Computed values

Task: estimate the DFT (r2SCAN) result for La3ScSe6 (#148).
Answer: optical dielectric constant calculated with r2SCAN 6.43

Q: What does r2SCAN+U+rVV10 give for AgCr3O8 (C2/m)?
A: The magnetization M is 0.00 μ_B/atom.

Task: estimate the DFT (r2SCAN) result for AgCd2AlSe4 (#121).
Answer: theoretical minimum direct energy gap 1.30 eV

Q: What does DFT (r2SCAN) give for Cu22Si7 (#225)?
A: The formation enthalpy is 0.00 eV atom⁻¹.

Q: What does DFT (r2SCAN) give for Cd2MnS3 (#8)?
A: The mean atomic volume is 24.1 Å³ per atom.

Task: estimate the r2SCAN, for the best-conducting or the mean polarisation result for La3AlO (Pm-3m) (remark: above a zero of ε1 at 1.03 eV that is too damped to count).
Answer: lowest plasmon energy (best-conducting or mean polarization) 8.47 eV

Q: What does DFT (r2SCAN) give for Na3AlP2 (Ibam)?
A: The G-modulus is 18 GPa and the Young's modulus E is 45 GPa.

Q: What does DFT (r2SCAN) give for the (10-13) surface of Sn3Te2Se (#164) (remark: perhaps lowered by a distortion)?
A: The surface energy per unit area is 0.18 J/m^2.